DFT results

Formula  System  Method  Remark  Absolute value of C_Q(¹¹⁵In), averaged over 10 In-occupied sites [MHz]  Minimum magnitude of the ¹¹⁵In quadrupolar coupling constant C_Q over 10 In sites [MHz]  ¹¹⁵In C_Q magnitude (max. of 10 In sites) [MHz]  1σ scatter of absolute ¹¹⁵In C_Q values over 10 sites occupied by In [MHz]  ¹¹⁵In NQCC magnitude abs(C_Q), averaged over the 3 sites where it is bonded to 4 O and 1 H [MHz]  ¹¹⁵In NQCC magnitude abs(C_Q), averaged over the 5 sites where it is bonded to 5 O and 1 H [MHz]
amorphous 10:1:1 indium-gallium-zinc oxide  nearest metal to an H on metal at an O vacancy holding two H (charge 0)  HSE06 on r²SCAN geometries  such values missed their lab check, which had only other elements; a learned potential made the glass; some sites include a lasting rearrangement of the glass  221  82  410  100  292  191